crystal  case  method  remark  result
α-cristobalite SiO2(101) with 4.9 single silanols per nm²  N atom (in C8H24N4Ta; bonded to 2 C and Ta; accepting an H bond from O; one of 4 alike) of the adsorbed product of the step O-H* + Ta(NMe2)5 → O-Ta(NMe2)4* + HNMe2, coverage 0.61 per nm²  PBEsol ΔSCF on r²SCAN+rVV10 geometries  not checked against measurements; the product may have lower forms  core-level N 1s binding-energy shift (relative to N bonded to 2 C and Ta in gaseous Ta(NMe2)5, the mean over its unlike such atoms) 0.67 eV
am-HfO2 with a surface OH concentration of 6.7 per nm²  N atom (bonded to 2 H and C, and to Hf of the surface) of intact adsorbed BuNH2, surface coverage 0.84 nm⁻²  r²SCAN ΔSCF on r²SCAN+rVV10 geometries  not checked against measurements; one small patch, and a learned potential made the glass  core-level N 1s binding-energy shift (relative to N bonded to 2 H and C in gaseous BuNH2) -0.24 eV; initial-state part of the N 1s shift (relative to N bonded to 2 H and C in gaseous BuNH2) 1.35 eV; final-state (screening) part of the N 1s shift (relative to N bonded to 2 H and C in gaseous BuNH2) -1.59 eV
bare β-Si3N4(0001)  N atom (bonded to 3 H, and to Si of the surface; donating 2 H bonds to N) of intact adsorbed NH3, coverage 0.67 per nm²  r²SCAN ΔSCF on r²SCAN+rVV10 geometries  not checked against measurements; the surface is metastable, as it has a lower form  N 1s chemical shift referenced to the nitrogen atom bonded to 3 H in the free NH3 molecule 0.82 eV; initial-state component of the N 1s binding energy shift with respect to N coordinated by 3 H atoms in gaseous NH3 3.10 eV; final-state effect on the N 1s core-electron binding energy shift from N bonded to 3 H in gaseous NH3 -2.28 eV
bare Si(100), with buckled dimers (p(2×2))  N atom (bonded to 2 C and Si, and to Si of the surface) of intact adsorbed SiH3(NMe2), coverage 0.85 per nm²  HSE06 ΔSCF on r²SCAN+rVV10 geometries  not checked against measurements; at best metastable, as a reacted form is lower  core-level N 1s binding-energy shift (relative to N bonded to 2 C and Si in gaseous SiH3(NMe2)) 0.81 eV
Ru(0001) with one hcp-bound O atom per four top-layer Ru atoms (2×2 periodicity)  N atom (bonded to 3 C and Al) of intact adsorbed AlH3(NMe3), surface coverage 0.99 nm⁻²  r²SCAN ΔSCF on r²SCAN+rVV10 geometries  not checked against measurements; at best metastable, as a reacted form is lower; the hole is probably overscreened in this small cell  core-level N 1s binding-energy shift (relative to N bonded to 3 C and Al in gaseous AlH3(NMe3), after adding the adsorbate-free surface's work function) -1.17 eV; final-state (screening) part of the N 1s shift (relative to N bonded to 3 C and Al in gaseous AlH3(NMe3), after adding the adsorbate-free surface's work function) -1.53 eV
alpha-gallium mononitride  Sn_Ga–F_i center, charge 0, atom: N with 3 Ga at 1.96 to 1.97 Å and 1 Sn at 2.06 Å, 2.1 Å from the defect  r²SCAN ΔSCF  such values missed their lab check  ΔE_B(N 1s) relative to the perfect crystal 0.30 eV; initial-state contribution to the N 1s core-level shift relative to the perfect crystal 0.41 eV; final-state relaxation contribution to the N 1s BE shift from the perfect-lattice value -0.11 eV